Simulation summary

compound & symmetry & functional & V/N [Å^3/atom] \\
\hline
HgPb3Se4 & R-3m & PET-MAD-S 1.6 (machine-learned potential) & 28.1 \\